We ran RPBE on the (0001) surface of hexagonal diamond Sn (space group P63/mmc) (3.9 Å film, hydrogen-capped) and found that its EA is 4.23 eV.
We ran PBEsol on a (0 1 0)-oriented surface of brannerite-type thorium titanate (5.7 Å film) and found that its calculated E_g (direct) is 2.938 eV.
When TiVZrHf2N5 (space group Imm2, orthorhombic) is calculated with PBEsol, the ΔH_f is -1.71 eV atom⁻¹.
We ran PBEsol on sinoite (disilicon dinitride oxide) (remark: doubtful: it includes the strain energy of another functional's geometry) and found that its ΔH_f is -1.67 eV atom⁻¹. As measured, it has a formation enthalpy of -887.5 kJ/mol (sinoite, 298.15 K).